Calculated properties

r2SCAN+D4 gives Bi5SbS9 (Cm) a harmonic mean of the directional hole effective masses of 0.831 mₑ.